Computed values

* Tl3SbS3 (R3m): r2SCAN shifted to the HSE06 gap + SOC static refractive index n(0) 3.08, electronic dielectric constant 9.46, index of refraction at 589 nm 3.70, birefringence Δn at long wavelengths 0.207, birefringence at a wavelength of 589 nm 0.174, absorption threshold for vertical transitions at α = 1 μm⁻¹ 1.82 eV
* BaAgAl6 (P4/mmm): r2SCAN DOS(E_F) 0.29 per eV per atom
* Ti2MnIr2CuAl2 (P-4m2): r2SCAN Drude plasma frequency 3.20 eV, Fermi velocity v_F (rms) 4.38 ×10⁵ m/s, electrical resistivity times electron MFP 22.2 ×10⁻¹⁶ Ω m², lowest free-carrier plasma energy 3.14 eV, ω_p,max 3.24 eV, ρλ product along the best axis 21.1 ×10⁻¹⁶ Ω m²
* TiTaC2 (P4/mmm): r2SCAN (remark: metallic, and in good metals electrons carry most of the heat) electronic thermal conductivity from the Wiedemann–Franz law at room temperature 49 W/(m·K), B/G 1.33, longitudinal speed of sound 7.87 km s⁻¹, v_t 4.82 km s⁻¹, average speed of sound 5.32 km s⁻¹, Debye characteristic temperature 720 K, κ_min 2.0 W/(m·K)
* TlIrCl6 (R-3m): r2SCAN+rVV10 thallium 6s occupation number per atom 1.2, centre of gravity of the occupied Tl 6s states with respect to the top of the valence band -5.71 eV, thallium 6p occupation number per atom 1.2, iridium 5d occupation number per atom 7.3, centre of gravity of the occupied Ir 5d states with respect to the top of the valence band -2.44 eV, chlorine 3p occupation number per atom 5.3
* C10H16N2O3S4 (C2/c): r2SCAN r2SCAN band gap without spin-orbit coupling 3.07 eV
* CuNpSe2 (P21/c): r2SCAN shifted to the HSE06 gap index of refraction at 589 nm along a principal axis tilted 5° from a 3.47, b-axis refractive index at 589 nm 3.74, refractive index (589 nm, nearly ⊥ ab plane) 3.91
* Cs2TiSe3 (Cmcm): HSE06 theoretical minimum direct band gap 1.75 eV, theoretical E_g^SOC 1.74 eV
* NaY(SeO3)2 (Pna21): r2SCAN ΔE(VB1–VB2) 0.00 eV
* BaPdAuAl2 (P4/nmm): r2SCAN DOS(E_F) 0.45 per eV per atom
* C4H5NO2S2 (P212121): r2SCAN+rVV10 energy above the hull (EAH) 174 meV per atom, atomisation energy per atom 4.58 eV atom⁻¹, density 1.82 g/cm^3
* FeNi3 (C2/m): r2SCAN C46 26.4 GPa